First-principles data

The (001) surface of Pt4AlSi3 [Pm] (ending in Si over Pt) was studied in r²SCAN, where its work function equals 4.64 eV.

Within r²SCAN, the complex formed by the Ga vacancy and substitutional Be on the Ga site in gallium(III) nitride (remark: Be_Ga–v_Ga can rearrange into a lower defect) is found to have a binding energy (positive if they attract) (Be_Ga(-1) + v_Ga(0) → Be_Ga–v_Ga(-1)) of 0.18 eV, a binding energy (positive if they attract) (Be_Ga(-1) + v_Ga(-1) → Be_Ga–v_Ga(-2)) of -0.10 eV and a binding energy (positive if they attract) (Be_Ga(-1) + v_Ga(-2) → Be_Ga–v_Ga(-3)) of -0.40 eV.

The (0001) surface plane of Hf2N2S [P-3m1, No. 164] (terminated by half a plane of S, with Hf beneath, from the bulk band edges) was studied in r²SCAN, where its electron affinity equals 5.17 eV.

The (011) surface plane of Cu2V6O15 [P-1, No. 2] (terminated by 2 O, with 2 Cu beneath) was studied in r²SCAN, where its surface energy equals 0.41 J/m².

The Na vacancy in Na2MgSi5O12 pyroxene (Wyckoff 2e, fractional coordinates (0, 0.05, 0.25), defect formation energy minimized over allowed chemical potentials) was studied in r2SCAN with HSE06 band edges (remark: further charges may be stable), where its formation energy with Fermi level in mid gap equals 0.12 eV.

Within r2SCAN+rVV10, Sr14Sn3As12 [R3, No. 146] is found to have a volume of 29.3 Å³ per atom.

Substitutional N on the O site in double perovskite Sr2InTaO6 (4e site (0.26, 0.71, 0.04)) was studied in r2SCAN with HSE06 band edges, where its transition level above valence band (+3/+2) equals 0.83 eV, its transition level below conduction band (+3/+2) equals 5.02 eV, its transition level above valence band (+2/0) equals 1.70 eV, its transition level below conduction band (+2/0) equals 4.14 eV, its transition level above valence band (0/-1) equals 2.09 eV and its transition level below conduction band (0/-1) equals 3.75 eV.

Within r2SCAN+rVV10 with HSE06 band edges, substitutional Nb on the Mo site in Mo2Se3S [P3m1, No. 156] (Wyckoff 1a (0, 0, 0), at the chemical potential limit that most favors the defect) is found to have a formation energy with Fermi level in mid gap of -0.33 eV.

Within r²SCAN, the (110) surface plane of Ca4MgRh [C2/c, No. 15] (Mg-terminated, with Ca beneath) is found to have a tensile surface stress averaged over directions of 0.3 N/m.

Within r2SCAN with HSE06 band edges, As on Si's site in Bi2Si3O9 [P63/m] is found to have a transition level above valence band (+1/-1) of 3.09 eV and a transition level below conduction band (+1/-1) of 2.00 eV.

Within HSE06, the complex formed by the Ge vacancy and substitutional Si on the Ge site in hexagonal germanium oxide (remark: the host may rearrange around Si_Ge–v_Ge(-2); Si_Ge–v_Ge can rearrange into a lower defect) is found to have a net spin moment (charge -2) of 0 μB.

Within r2SCAN with HSE06 band edges, SrCuSeF [P4/nmm] is found to have a n type limit below conduction band of 1.69 eV.